α-cristobalite SiO₂ (101) with silanol number α_OH = 4.9 nm⁻² (single silanols), C atom (in C10H10LaO3; bonded to H, 2 C and La; C-C 1.42 to 1.51 Å, C-La 2.68 Å) of the adsorbed product of the step O-La(C5H5)2* + O3 → O-La(C5H5)(C5H5O3)* (earlier: LaCp3 binds at O-H and loses Cp as CpH), 0.61 nm⁻² coverage by HSE06 ΔSCF on r2SCAN+rVV10 geometries (remark: not checked against measurements; the product may have lower forms) => core-level C 1s binding-energy shift (relative to C bonded to H, 2 C and La in gaseous LaCp3) -1.15 eV
bare Ta(110), C atom (bonded to O and Mo, and to 3 Ta of the surface; one of 4 alike) of intact adsorbed Mo(CO)6, coverage 0.81 per nm² by PBEsol ΔSCF on r2SCAN+rVV10 geometries (remark: not checked against measurements) => C 1s core-level shift (work function of the adsorbate-free surface added) with respect to C bound to O and Mo in gaseous molybdenum hexacarbonyl -4.01 eV
amorphous InGaZnO₄ with a surface OH density of 6.9 nm⁻², C atom (bonded to N and 3 C; C-N 1.52 Å, C-C 1.53 Å) of intact adsorbed SiH2(NHtBu)2, 0.43 nm⁻² coverage by PBEsol ΔSCF on r2SCAN+rVV10 geometries (remark: not checked against measurements; one small patch, and a learned potential made the glass; the surface is metastable, as it has a lower form; a bond of the surface opens) => core-level C 1s binding-energy shift (relative to C bonded to N and 3 C in gaseous SiH2(NHtBu)2) -0.47 eV
adsorbate-free Ir(111), C atom (bonded to 3 H and C; one of 2 alike) of intact adsorbed iPrOH, 0.98 nm⁻² coverage by r2SCAN ΔSCF on r2SCAN+rVV10 geometries (remark: not checked against measurements) => core-level C 1s binding-energy shift (relative to C bonded to 3 H and C in gaseous iPrOH, a mean over 2 such atoms, after adding the adsorbate-free surface's work function) -0.72 eV, initial-state part of the C 1s shift (relative to C bonded to 3 H and C in gaseous iPrOH, a mean over 2 such atoms, after adding the adsorbate-free surface's work function) 1.31 eV, final-state (screening) part of the C 1s shift (relative to C bonded to 3 H and C in gaseous iPrOH, a mean over 2 such atoms, after adding the adsorbate-free surface's work function) -2.03 eV
Ru(0001), with a full layer of H in fcc hollows, C atom (in a molecule with no bond to the surface; bonded to 2 H, N and C; one of 2 alike) of intact adsorbed SiMe3(NEt2), coverage 0.99 per nm² by RPBE ΔSCF on r2SCAN+rVV10 geometries (remark: not checked against measurements; at best metastable, as a reacted form is lower) => core-level C 1s binding-energy shift (relative to C bonded to 2 H, N and C in gaseous SiMe3(NEt2), after adding the adsorbate-free surface's work function) -1.35 eV
distorted form of the adsorbate-free c-TaN(100) surface, C atom (bonded to 3 H and C; one of 2 alike) of intact adsorbed AlMe2(OiPr), 0.65 nm⁻² coverage by r2SCAN ΔSCF on r2SCAN+rVV10 geometries (remark: not checked against measurements; the thin slab distorts; the surface is metastable, as it has a lower form; the slab is probably too thin, so it may be 0.4 eV off; the hole is probably overscreened in this small cell) => core-level C 1s binding-energy shift (relative to C bonded to 3 H and C in gaseous AlMe2(OiPr), after adding the adsorbate-free surface's work function) -1.07 eV, final-state (screening) part of the C 1s shift (relative to C bonded to 3 H and C in gaseous AlMe2(OiPr), after adding the adsorbate-free surface's work function) -1.69 eV
hydroxylated monoclinic ZrO2(-111), with 4.5 bridging OH per nm², C atom (bonded to O and 2 C, and to O of the surface) of intact adsorbed acetone, coverage 0.75 per nm² by r2SCAN ΔSCF on r2SCAN+rVV10 geometries (remark: not checked against measurements; a bond of the surface opens) => core-level C 1s binding-energy shift (relative to C bonded to O and 2 C in gaseous acetone) -1.25 eV, initial-state part of the C 1s shift (relative to C bonded to O and 2 C in gaseous acetone) 0.61 eV, final-state (screening) part of the C 1s shift (relative to C bonded to O and 2 C in gaseous acetone) -1.86 eV
bare Si(111), with adatoms and rest atoms (2×2), C atom (in CH3; bonded to 3 H, and to Si of the surface) of reacted GaMe3 (split into C2H6Ga (on Si) and CH3 (on Si)), coverage 0.65 per nm² by HSE06 ΔSCF on r2SCAN+rVV10 geometries (remark: not checked against measurements; the real surface's full reconstruction is left out; other products may be lower) => C 1s CLS (ref.: C bonded to 3 H and Ga in GaMe3 gas) -0.73 eV
bare Rh(111), C atom (bonded to H, 2 C and Hf, and to Rh of the surface) of intact adsorbed HfCp(NMe2)3, coverage 1.01 per nm² by RPBE ΔSCF on r2SCAN+rVV10 geometries (remark: not checked against measurements; partly dissociated, with a bond stretched by over 18%) => core-level C 1s binding-energy shift (relative to C bonded to H, 2 C and Hf in gaseous HfCp(NMe2)3, after adding the adsorbate-free surface's work function) -0.30 eV
bare Cu(100), C atom (bonded to H and 2 C, and to Cu of the surface; one of 3 alike) of intact adsorbed Ru(EtCp)2, coverage 0.99 per nm² by RPBE ΔSCF on r2SCAN+rVV10 geometries (remark: not checked against measurements; partly dissociated, with a bond stretched by over 18%) => core-level C 1s binding-energy shift (relative to C bonded to H, 2 C and Ru in gaseous Ru(EtCp)2, a mean over 3 such atoms, after adding the adsorbate-free surface's work function) -1.09 eV
amorphous HfO2 between Ti3AlC(001) electrodes, C atom (bonded to 5 Ti at 2.04 to 2.10 Å; 2.1 Å from the defect's centre; 1.9 Å into the electrode from the electrode's outer plane) at a Ti vacancy (in the electrode's outer plane) in a stack by r2SCAN ΔSCF (remark: atoms' shifts narrowly missed their lab check; one small model of the interface; the stack's own moments are left out) => C 1s core-level shift relative to the same atom in the defect-free structure -0.34 eV
chlorinated α-Al2O3(0001), with 5.1 terminal Cl and 5.1 bridging OH per nm², C atom (in C4H10AlO; bonded to H, O and 2 C) of the adsorbed product of the step O-H* + AlMe2(OiPr) → O-AlMe(OiPr)* + CH4, coverage 0.73 per nm² by r2SCAN ΔSCF on r2SCAN+rVV10 geometries (remark: not checked against measurements; the product may have lower forms) => C 1s BE shift from gas-phase DMAI (reference atom: C bonded to H, O and 2 C) 1.05 eV, initial-state part of the C 1s shift (relative to C bonded to H, O and 2 C in gaseous AlMe2(OiPr)) 1.97 eV, ΔE_FS, final-state contribution to the C 1s BE shift relative to C bonded to H, O and 2 C in gaseous DMAI -0.92 eV
4H-SiC(112̄0) with an overlayer of SiO₂, C atom (bonded to 1 H at 1.10 Å and 3 Si at 1.85 to 1.86 Å; bonded to the added H; 0.7 Å into the 4H-SiC from the interface) at a Si vacancy with added 2 H (charge -1; spin moment 1 μB; 2.1 Å into the 4H-SiC from the interface) in a stack by HSE06 ΔSCF (remark: atoms' shifts narrowly missed their lab check; one small model of the interface; the mean of any spin-split line) => C 1s core-level shift relative to the same atom in the defect-free structure -0.62 eV
bare β-Si3N4(0001), C atom (bonded to 3 H and C; 1.9 Å above the adsorbate-free surface's top heavy atom) of intact adsorbed Si(OEt)4, coverage 0.67 per nm² by r2SCAN ΔSCF on r2SCAN+rVV10 geometries (remark: not checked against measurements; the surface is metastable, as it has a lower form; partly dissociated, with a bond stretched by over 18%) => C 1s core-level shift (CLS) relative to C bonded to 3 H and C in gas-phase Si(OEt)4 0.58 eV, initial-state part of the C 1s shift (relative to C bonded to 3 H and C in gaseous Si(OEt)4) 2.26 eV, final-state (screening) part of the C 1s shift (relative to C bonded to 3 H and C in gaseous Si(OEt)4) -1.68 eV
adsorbate-free Mo(110), C atom (in C5H5; bonded to H and 2 C, and to Mo of the surface) of the adsorbed product of the step CoCp2 → Co(C5H5)* + C5H5*, 0.89 nm⁻² coverage by r2SCAN ΔSCF on r2SCAN+rVV10 geometries (remark: not checked against measurements; the product may have lower forms) => C 1s BE shift from C with 4 bonded H neighbors in CH₄ vapor (WF of the adsorbate-free surface added) -2.14 eV, initial-state C 1s binding energy shift (vs. C bound to 4 H in gaseous CH₄, work function of the adsorbate-free surface added) 2.17 eV, final-state (FS) term of the C 1s CLS (ref. C bound to 4 H in CH₄ gas, adsorbate-free surface WF added) -4.31 eV
CoSi₂(111) without adsorbates, its outer trilayer consisting of one Co plane between two Si planes, C atom (bonded to 3 H and N; C-N 1.49 Å; one of 5 alike) of intact adsorbed Al(NMe2)3, 0.91 nm⁻² coverage by r2SCAN ΔSCF on r2SCAN+rVV10 geometries (remark: not checked against measurements) => core-level C 1s binding-energy shift (relative to C bonded to 3 H and N in gaseous Al(NMe2)3, after adding the adsorbate-free surface's work function) -0.33 eV, initial-state part of the C 1s shift (relative to C bonded to 3 H and N in gaseous Al(NMe2)3, after adding the adsorbate-free surface's work function) 1.75 eV, final-state (screening) part of the C 1s shift (relative to C bonded to 3 H and N in gaseous Al(NMe2)3, after adding the adsorbate-free surface's work function) -2.08 eV
h-BN (space group P63/mmc), C on B's site next to Si on B's site, at the measured lattice, charge 0, atom: C with 3 N at 1.33 to 1.40 Å, part of the defect by PBEsol ΔSCF on r2SCAN geometries (remark: such values missed their lab check; less sure, as charge may have moved towards the hole) => C 1s core-level shift with respect to C_N in the -1 charge state 7.49 eV
AlN(101̄0) slab with each top Al terminated by a single OH and each top N by a single H, C atom (bonded to 3 H and Ga; one of 3 alike) of intact adsorbed GaMe3, 1.08 nm⁻² coverage by HSE06 ΔSCF on r2SCAN+rVV10 geometries (remark: not checked against measurements; the surface is metastable, as it has a lower form) => C 1s CLS (ref.: C bonded to 3 H and Ga in GaMe3 gas) -1.66 eV
hydroxylated bixbyite Y₂O₃(111) substrate with 3.1 × 10¹⁴ bridging OH groups/cm², C atom (in C3H9Si; bonded to 3 H and Si; C-Si 1.87 Å; one of 2 alike) of reacted SiMe3Cl (split into C3H9Si (on O) and Cl (on Y)), 0.52 nm⁻² coverage by PBEsol ΔSCF on r2SCAN+rVV10 geometries (remark: not checked against measurements; other products may be lower) => C 1s binding energy shift relative to C bonded to 3 H and one Si in gas-phase SiMe3Cl -1.96 eV
bare, unpassivated (100) MgO, C atom (bonded to 3 H and C; one of 8 alike) of intact adsorbed Ti(OiPr)4, 0.57 nm⁻² coverage by r2SCAN ΔSCF on r2SCAN+rVV10 geometries (remark: not checked against measurements) => core-level C 1s binding-energy shift (relative to C bonded to 3 H and C in gaseous Ti(OiPr)4) -0.72 eV, initial-state part of the C 1s shift (relative to C bonded to 3 H and C in gaseous Ti(OiPr)4) 0.05 eV, final-state (screening) part of the C 1s shift (relative to C bonded to 3 H and C in gaseous Ti(OiPr)4) -0.77 eV
bare amorphous HfO2, C atom (bonded to 3 H and C) of intact adsorbed EtOH, coverage 0.84 per nm² by PBEsol ΔSCF on r2SCAN+rVV10 geometries (remark: not checked against measurements; one small patch, and a learned potential made the glass; at best metastable, as a reacted form is lower) => C 1s BE shift relative to the free EtOH molecule (C bonded to 3 H and C) -0.22 eV
Ge(100)-(2×1), with one OH and one H on each dimer, and every OH on the same side of the row, C atom (in C4H12NSi; bonded to 2 H, N and C; one of 2 alike) of the adsorbed product of the step O-H* + SiH2(NEt2)2 → O-SiH2(NEt2)* + HNEt2, coverage 0.78 per nm² by HSE06 ΔSCF on r2SCAN+rVV10 geometries (remark: not checked against measurements; the product may have lower forms) => C 1s XPS binding-energy shift from gaseous BDEAS C bonded to 2 H, N and C -0.66 eV
bare Pd(111), C atom (in C6H18N3Si; bonded to 3 H and N; 4.7 Å above the adsorbate-free surface's top heavy atom; one of 5 alike) of reacted SiH(NMe2)3 (split into C6H18N3Si (on Pd) and H (on Pd)), coverage 0.95 per nm² by PBEsol ΔSCF on r2SCAN+rVV10 geometries (remark: not checked against measurements; other products may be lower; the hole is probably overscreened in this small cell; a charge-transfer final state, so the main line may lie higher) => C 1s CLS (ref.: C bonded to 3 H and N in SiH(NMe2)3 gas, WF of adsorbate-free surface added) 0.29 eV
adsorbate-free Co(0001), C atom (bonded to H and 2 C, and to 3 Co of the surface) of intact adsorbed CoCp2, 1.19 nm⁻² coverage by PBEsol ΔSCF on r2SCAN+rVV10 geometries (remark: not checked against measurements; partly dissociated, with a bond stretched by over 18%; at best metastable, as a reacted form is lower) => C 1s BE shift from C with 4 bonded H neighbors in CH₄ vapor (WF of the adsorbate-free surface added) -1.07 eV
hydroxylated wurtzite ZnO(0001), with 5.6 bridging OH per nm², C atom (bonded to H and 2 C) of intact adsorbed hexafluoroacetylacetone (enol), coverage 0.92 per nm² by HSE06 ΔSCF on r2SCAN+rVV10 geometries (remark: not checked against measurements; the slab has an unscreened polarization field; a bond of the surface opens) => C 1s core-level shift relative to C bonded to H and 2 C in gas-phase Hhfac -4.42 eV
clean p(2×2)-reconstructed Si₀.₅Ge₀.₅(100) surface with asymmetric dimers, C atom (in C8H13Pt; bonded to 3 H and Pt; C-Pt 2.01 Å) of reacted Pt(MeCp)Me3 (split into C8H13Pt (on Ge and Si) and CH3 (on Si)), 0.82 nm⁻² coverage by r2SCAN ΔSCF on r2SCAN+rVV10 geometries (remark: not checked against measurements; one random arrangement of the alloy; other products may be lower; less sure, as electrons probably drifted into a level that the hole pulls down) => core-level C 1s binding-energy shift (relative to C bonded to 3 H and Pt in gaseous Pt(MeCp)Me3) 0.18 eV, final-state (screening) part of the C 1s shift (relative to C bonded to 3 H and Pt in gaseous Pt(MeCp)Me3) -1.90 eV
bare, unpassivated (101̄0) GaN, C atom (bonded to O and 2 C) of intact adsorbed hexafluoroacetylacetone (enol), 1.01 nm⁻² coverage by r2SCAN ΔSCF on r2SCAN+rVV10 geometries (remark: not checked against measurements; at best metastable, as a reacted form is lower; less sure, as electrons probably drifted into a level that the hole pulls down) => C 1s core-level shift (CLS) with respect to the C atom of the free Hhfac molecule that is bonded to O and 2 C and lies 1.31, 1.36 and 1.52 Å from its heavy neighbours -2.27 eV, final-state (screening) part of the C 1s shift (relative to C bonded to O and 2 C in gaseous Hhfac, 1.31, 1.36 and 1.52 Å from its heavy neighbours) -2.06 eV
beta-Ga2O3 (space group C2/m), C on O's site next to Ti on Ga's site, charge -1, on the O site with 4 Ga at 1.87 to 2.07 Å and the Ga site with 6 O at 1.94 to 2.07 Å, atom: C with 3 Ga at 1.88 to 2.00 Å and 1 Ti at 1.93 Å, part of the defect by r2SCAN ΔSCF (remark: such values missed their lab check; less sure, as charge may have moved towards the hole) => C 1s XPS chemical shift vs. interstitial C (q = +4) -11.42 eV, final-state contribution to the C 1s core-level shift relative to interstitial C in charge state +4 -1.24 eV
amorphous Ta2O5 with 4.7 OH per nm², C atom (in C5H16NSi, which has no bond to the surface; bonded to 3 H and N; C-N 1.49 Å) of reacted SiMe3(NMe2) (turned into C5H16NSi (with H from the slab, with no bond to the surface)), coverage 0.79 per nm² by r2SCAN ΔSCF on r2SCAN+rVV10 geometries (remark: not checked against measurements; one small patch, and a learned potential made the glass; the surface is metastable, as it has a lower form; other products may be lower) => C 1s CLS (reference: C bonded to 3 H and 1 N in gaseous TMSDMA) -0.12 eV, initial-state C 1s binding-energy shift vs. C bound to 3 H and N in gas-phase (dimethylamino)trimethylsilane (DMATMS) 1.01 eV, relaxation contribution to the C 1s XPS chemical shift (referenced to C with 3 H and one N as bonded neighbors in TMSDMA vapor) -1.13 eV
4H-carborundum, O replacing C neighboring Ti replacing Si, 4H polytype, charge 0, on the C site with 4 Si at 1.88 to 1.90 Å and the Si site with 4 C at 1.88 to 1.89 Å, atom: C with 3 Si at 1.86 to 1.88 Å and 1 Ti at 2.00 Å, 2.0 Å from the defect by PBEsol ΔSCF on r2SCAN geometries (remark: such values missed their lab check; the ground state's spin is unsure) => C 1s XPS chemical shift vs. the equivalent site in the defect-free crystal -0.43 eV, C 1s core-level shift with respect to the site-averaged pristine bulk value -0.45 eV
gaseous cyclohexene, C atom (bonded to H and 2 C; one of 2 alike), isolated molecule by CCSD(T) with a fixed core hole on r2SCAN+rVV10 geometries => carbon 1s core-electron binding energy shift (ΔCEBE) from C bonded to 4 H in gaseous CH₄ -0.76 eV
adsorbate-free W(110), C atom (bonded to 3 H and C; C-C 1.53 Å; one of 2 alike) of intact adsorbed AlEt3, 0.88 nm⁻² coverage by r2SCAN ΔSCF on r2SCAN+rVV10 geometries (remark: not checked against measurements; at best metastable, as a reacted form is lower) => core-level C 1s binding-energy shift (relative to C bonded to 3 H and C in gaseous AlEt3, after adding the adsorbate-free surface's work function) -0.80 eV, initial-state part of the C 1s shift (relative to C bonded to 3 H and C in gaseous AlEt3, after adding the adsorbate-free surface's work function) 1.24 eV, final-state (screening) part of the C 1s shift (relative to C bonded to 3 H and C in gaseous AlEt3, after adding the adsorbate-free surface's work function) -2.04 eV